First-principles data

Formula	System	Theory	Remark	Integrated s spin density within the atom's PAW sphere [electrons]	p-electron spin moment of the atom within its PAW sphere [electrons]	d contribution to the atomic spin moment inside the PAW sphere [electrons]
amorphous InGaZnO<sub>4</sub> with a low mass density of 5.53 g cm⁻³	Ga atom (neighbours O at 1.82, 1.84, 1.85 and 1.85 Å; nearest metal In at 3.03 Å; 4.74 Å from the defect) at an O vacancy with one H 2.3 Å away (charge 0; as H on metal; the missing O was bonded to 1 Ga and 2 Zn; the metals nearest to the vacant site are Ga at 1.6 Å, Zn at 2.0 Å, Zn at 2.7 Å, Ga at 3.0 Å and Ga at 3.7 Å)	LAK on r²SCAN geometries	a learned potential made the glass; the structure isn't a minimum in HSE06; it may ionize in a larger cell; this form is never the stable one in HSE06	0.003	0.002	0.001